β-Si3N4 (P63/m), interstitial Pt, net spin 0 μB at charge +2 and 1 μB at charge +1 by HSE06 + one-dimensional multiphonon theory (remark: the spin is unsure; a lower electronic state was found; such values missed their lab check badly, and real capture can be far faster) -> σp(T = 300 K) for direct multiphonon capture of a hole at a defect of charge +1 1.8e-20 cm², σp(T = 150 K) for direct multiphonon capture of a hole at a defect of charge +1 1.4e-21 cm², σp(T = 450 K) for direct multiphonon capture of a hole at a defect of charge +1 5.2e-20 cm², hole trapping coefficient at room temperature via direct multiphonon emission, trap charge state +1 prior to capture 2.1e-13 cm³/s, activation energy of the hole capture cross section near 300 K for charge state +1 0.08 eV
gas-phase Rh(CH2CHCH2)3···Al(CH3)3 adduct formed prior to ligand exchange to Rh(CH2CHCH2)2(CH3) and Al(CH2CHCH2)(CH3)2, S = 0 by ωB97X-D3(BJ) -> rhodium–carbon distance for the bond that the reaction cleaves 2.17 Å, Rh-C MBO (bond broken on reaction) 1.80, aluminum–carbon distance for the bond that the reaction cleaves 1.99 Å, Al-C MBO (bond broken on reaction) 1.08, Rh-C bond distance (bond that forms during the reaction) 3.91 Å, MBO(Rh–C) for the bond formed during the reaction 0.00
a-InZnO (In:Zn = 1:3), O atom (bonded to 3 Zn at 1.89 to 1.92 Å), defect-free quenched configuration #1 by HSE06 on r2SCAN geometries (remark: such values missed their lab check; a learned potential made the glass) -> ¹⁷O quadrupolar coupling constant C_Q 4.04 MHz
tricarbonyl(1,3-cyclohexadiene)ruthenium adsorbed on bare monoclinic WO3(001), coverage 0.92 per nm², intact by HSE06-D3//r2SCAN+rVV10 (remark: not checked against measurements) -> E_ads (negative for stable adsorption) -0.97 eV
O2 Si1, O recoil, α-quartz form, 0 K, 180-atom system, one knock-on event transferring 22.6 eV in the [-0.02 0.02 0.01 -1] direction to an atom with 2 bonded Si neighbours, aimed 43° away from one, initial line of flight missing the Si site 1.2 Å ahead by 1.1 Å by r2SCAN molecular dynamics -> PKA displacement magnitude Δr(t = 313.57 fs) 4.07 Å
rutile TiO2, H–H defect pair (H_i–H_i), charge 0, spin 1, about C1 symmetry, nucleus: O with 3 Ti at 1.88 to 2.03 Å, 2.03 Å from the atom with the most spin by PBEsol on HSE06 geometries -> Fermi contact hyperfine coupling a_iso of ¹⁷O 2.08 MHz, axial component of the ¹⁷O hyperfine tensor, (A∥ − A_iso)/2 -0.88 MHz, ∫(ρ↑ − ρ↓) dV over the atom's Voronoi cell 0.010 electrons
bare α-Al2O3(0001), surface Al atom (bonded to 3 O, and to F of the adsorbate; 0.5 Å above the adsorbate-free surface's top heavy atom; one of 2 alike) beside reacted SiF2 (split into Si (on O) and 2 × F (on Al)), coverage 0.73 per nm² by HSE06 ΔSCF on r2SCAN+rVV10 geometries (remark: its lab check passed, but had no case like this; its calibration, in a metal, may not carry over; other products may be lower) -> Al 2p3/2 XPS peak position on a binding-energy scale zeroed at the adsorbate-free surface's vacuum level and calibrated with one measured line 78.22 eV
P substituting for Ru at the Σ3 (112)[1-10] symmetric tilt grain boundary in CsCl-type RuAl, one solute atom per 0.87 nm² by PBEsol (remark: not checked against measurements) -> solute binding energy at the most stable site relative to a substitutional site in bulk RuAl, negative if bound -1.07 eV
reaction Al(N(CH3)2)3* + Ni(tmeda)Cl2* → Al(N(CH3)2)3Cl* + Ni(tmeda)Cl* on Al/Ni-terminated NiAl(110), tmeda: tetramethylethylenediamine by harmonic transition-state theory on optB88-vdW//rev-vdW-DF2 (remark: the same calculation in rev-vdW-DF2 missed its lab check on barriers; only an estimate, as no saddle converged) -> base-10 logarithm of the per-site forward rate constant in s⁻¹ at 200 °C and unit coverages 8.3, base-10 logarithm of the per-site forward rate constant in s⁻¹ at 300 °C and unit coverages 9.0, base-10 logarithm of the per-site forward rate constant in s⁻¹ at 400 °C and unit coverages 9.4, log10 of the site-normalized backward rate constant in s⁻¹ at unit coverages, 300 °C 4.2
Hf0.5Zr0.5O2 with niobium on 12.5% of its cation sites and charge-compensating vacancies on 3.12% of its cation sites, in the polar orthorhombic Pca2_1 phase, mechanically free, single Zr14Hf13Nb4O64 SQS, monodomain, long axis as 1, polarization as 3, sign of P taken from the fluorite reference by LDA (remark: not checked against measurements) -> elastic tensor component C11 379 GPa, elastic tensor component C22 367 GPa, elastic tensor component C33 353 GPa, elastic tensor component C23 125 GPa, elastic tensor component C13 117 GPa, elastic tensor component C12 154 GPa
a-GaZnO (Ga:Zn = 1:2), Ga atom (neighbours O at 1.83, 1.83, 1.84 and 1.88 Å; nearest metal Zn at 3.06 Å; 2.4 Å from the defect) at interstitial H (charge +1; as a hydroxyl; nearest metals Ga at 2.4 Å, Zn at 2.5 Å, Zn at 2.5 Å, Zn at 2.6 Å and Zn at 2.8 Å) by LAK on r2SCAN geometries (remark: such values missed their lab check; a learned potential made the glass; includes a lasting rearrangement of the glass) -> NQCC C_Q for Ga-71 11.5 MHz, asymmetry parameter η of the electric field gradient tensor 0.11
cubic Co (Fm-3m), freestanding 0.61-nm-diameter nanowire oriented along the [110] direction, 7 atoms per unit cell by PBEsol (remark: a lower magnetic state may have been missed) -> N(EF) 1.93 states/(eV atom)
the Σ73 (11 5 0)[001] symmetric tilt grain boundary in bcc Mo by RPBE (remark: the same calculation in r2SCAN missed its lab check) -> GBE (grain boundary energy) 2.061 J m⁻²
polar orthorhombic (Pca21) HfO2 with Nd on 6.25% of the cation sites and compensating vacancies on 1.56% of the O sites, stress-free, one quasi-random Hf30Nd2O63 cell, uniform polarization reversal with oxygen crossing the cation planes, through Pbcm by r2SCAN+rVV10 (remark: this method missed its lab check; real films switch at far lower fields) -> intrinsic coercive field from the maximum slope of the switching path, forward 18.1 MV/cm, backward intrinsic coercive field (maximum-slope estimate from the switching path) 17.6 MV/cm
an isolated pair of neutral Hf and W atoms, lowest electronic state found, head-on collision, by centre-of-mass energy by scalar-relativistic ωB97M-V (remark: not checked against measurements; lacks spin-orbit coupling, which matters here) -> minimum approach distance at an energy of 1 eV 1.830 Å, minimum approach distance at an energy of 3 eV 1.752 Å, minimum approach distance at an energy of 10 eV 1.602 Å, minimum approach distance at an energy of 30 eV 1.413 Å, minimum approach distance at an energy of 100 eV 1.184 Å
Ni(EtCp)2 adsorbed on Si-terminated NiSi2(111) by rev-vdW-DF2 (remark: this method missed its lab check on binding energies) -> harmonic Gibbs free energy of adsorption at 10 Pa and 200 °C 0.06 eV, harmonic Gibbs free energy of adsorption at 10 Pa and 300 °C 0.38 eV, harmonic Gibbs free energy of adsorption at 10 Pa and 400 °C 0.71 eV
an O vacancy near the interface of SiO2 on the polar faces of GaN, 3.6 Å into the amorphous SiO2 from interface 1, the Ga face, (0001), of GaN against SiO2, at a site bonded to 2 Si by r2SCAN (remark: one site in one model; a metastable level in HSE06; a nearby site is lower; a lower state of another sort isn't counted; the same calculation in HSE06 missed its lab check) -> E(+1/0) − EV, with EV of GaN 1.57 eV
Mg1 O1, Se on the O site (Se_O), μi = μi(pure element) for every species by r2SCAN with HSE06 band edges (remark: not checked against measurements) -> formation energy (EF = Eg/2) 7.58 eV, favoured charge state with the Fermi energy at the middle of the band gap 0.00 e
isolated neutral F–Ca diatomic system, lowest-energy state found, with respect to the isolated atoms by scalar-relativistic PBE0 (remark: not checked against measurements) -> potential energy of interaction with the atoms 0.4 Å apart 841.9 eV, potential energy of interaction with the atoms 0.45 Å apart 631.5 eV, potential energy of interaction with the atoms 0.5 Å apart 471.0 eV, potential energy of interaction with the atoms 0.6 Å apart 257.8 eV, potential energy of interaction with the atoms 0.7 Å apart 143.4 eV, potential energy of interaction with the atoms 0.8 Å apart 82.63 eV
vacancy-compensated Si-doped zinc-blende Al0.75Sc0.25N (Si on 6.25% and vacancies on 2.08% of cation sites), σ = 0, single SQS configuration, Al32Sc12Si3N48 by HSE06 on r2SCAN+rVV10 geometries (remark: not checked against measurements) -> valence band top measured from that of the wurtzite phase, using anion alignment 0.12 eV, CBM relative to wurtzite CBM (aligned at the anions) -0.86 eV
Hf-substituted wurtzite GaN (cation-site fraction 18.8%) with compensating cation vacancies (cation-site fraction 6.25%), zero external stress, random alloy modelled by one Ga36Hf9N48 SQS, no domain walls by HSE06 (remark: the same calculation in r2SCAN+rVV10 missed its lab check) -> d31 piezoelectric coefficient -2.8 pm/V, d15 piezoelectric coefficient -3.3 pm/V
gas-phase ion-pair formation e⁻ + Zn(OEt) → Zn⁺ + OEt⁻ + e⁻ by PBE0-D3(BJ)//ωB97X-D3(BJ) (remark: not checked against measurements) -> thermochemical threshold at 0 K 8.92 eV
Al1 N1, antisite Al on the N sublattice (Al_N), charge +1, spin 3/2, about C3v symmetry, nucleus: Al with 3 N at 1.85 to 1.86 Å and 1 Al at 2.37 Å, 2.37 Å from the atom with the most spin, mean of 3 alike by DD-PBE0 on HSE06 geometries (remark: the isotropic part lacks core polarization) -> isotropic ²⁷Al HFCC 69.9 MHz, axial hyperfine coupling constant b of ²⁷Al with A∥ = a + 2b 9.55 MHz
isolated neutral Al–Sn diatomic system, different orbitals for different spins, lowest state found by scalar-relativistic r2SCAN -> net number of unpaired spins at a separation of 2 Å 1, net number of unpaired spins at a separation of 2.2 Å 3, net number of unpaired spins at a separation of 2.4 Å 3
InGaZnO4 (amorphous, quench rate = 270 K/ps), O atom (bonded to 2 In and 1 Ga; to 3 In and 1 Ga without the defect; 3.22 Å from the defect) at an O vacancy holding two H (charge +2; as one H on metal and a hydroxyl; the missing O was bonded to 2 In and 1 Ga; nearest metals Ga at 1.8 Å, In at 2.4 Å, Zn at 2.9 Å, In at 3.0 Å and In at 3.7 Å) by r2SCAN (remark: not checked against measurements; a learned potential made the glass; without the cell's charged background, about 0.2 eV higher per unit of positive charge; with the core hole its sign may differ) -> O 1s binding energy shift without final-state effects, relative to the O average in the defect-free film 0.74 eV, O 1s binding energy shift in the initial-state approximation, relative to the same atom without the defect 0.36 eV
acid hydrolysis of the Ge–O bond in the SiGe cluster model GeH2(SiH3)-OH by aqueous H3O⁺, 1 M etchant, 3 more waters treated explicitly, associative channel by PBE0-D3(BJ)/SMD//B3LYP-D4 (remark: this method missed its lab check) -> Gibbs free energy of association of the separated reactants into the reactant complex at 25 °C 16.8 kJ/mol, relative Gibbs energy of TS1 (Ge-O bond forming and H transfer, 25 °C, separated reactants taken as zero) 31.4 kJ/mol, G(adduct intermediate) − G(separated reactants) at 25 °C 24.1 kJ/mol, product-complex free energy at 25 °C, referenced to the free reactants 16.7 kJ/mol
clean Si(001)-2x1, reaction C2H4(g) → C2H4* (addition to dangling bonds; one C atom bonds to each site) at neighbouring atoms of two dimers in one row (bare Si and bare Si), surface supercell of 2.36 nm² by r2SCAN+rVV10 (remark: not checked against measurements; a state with two lone dangling bonds may have a lower, spin-polarized form) -> overall reaction energy, from the separated reactants to the product -2.28 eV
a free-standing (010) film of 6 cation layers cut from monoclinic (P21/c) HfO2, with 1 NH3 taken up on each face per 26 Å² cell by one-shot HSE06 on r2SCAN+rVV10 orbitals and geometries (remark: not checked against measurements; sensitive to the arrangement of H; the k-mesh can miss a band edge) -> ionisation energy I (mean of top and bottom faces) 7.00 eV, electron affinity E_vac − EC (avg. of both sides) 1.45 eV, calculated energy gap (counting any surface states) 5.56 eV
polar Pca2₁ phase of Hf0.5Zr0.5O2 with 18.8 cat.% Er and compensating vacancies on 4.69% of O sites, σ = 0, single SQS configuration, Hf13Zr13Er6O61 by PBEsol (remark: a more distorted form of the stress-free polar phase is lower) -> direction-averaged clamped-strain static permittivity 26.6, static dielectric constant for E ∥ a (long axis), clamped cell 22.1, εb at fixed strain (static) 25.5, low-frequency dielectric constant along [001], the polar axis, at constant strain 32.1
an isolated pair of neutral Sc and Ir atoms, lowest electronic state found, relative to the separate atoms by scalar-relativistic LDA (remark: not checked against measurements) -> potential energy of interaction with the atoms 0.7 Å apart 660.8 eV, potential energy of interaction with the atoms 0.8 Å apart 377.6 eV, potential energy of interaction with the atoms 0.9 Å apart 219.6 eV
cubic Al (Fm-3m), substrate-free layer, 1.38 nm thick, parallel to the (111) plane, 6-atomic-layer film with current flowing along [10-1] at 300 K by PBEsol on rescaled r2SCAN geometries (remark: not checked against measurements) -> Sharvin conductance per unit width 24.6 G₀/nm, specific ballistic conductance Gb/A 1.37 ×10¹⁵ S/m², ballistic conductance per unit area normalised by its bulk value 0.941, fraction of bulk conductivity at the same constant scattering time 0.785
hexagonal Ru (P63/mmc), shear displacement of 1/3[1-100] across the (0001) slip plane, 3% out-of-plane compression, with work against the resulting constant stress counted in the energy by r2SCAN -> modulus of the Burgers vector for this slip 1.561 Å